Calculated properties

PBEsol predicts that Pd5Pt3Zn3 (Cm) has a formation energy of -0.3 eV per atom.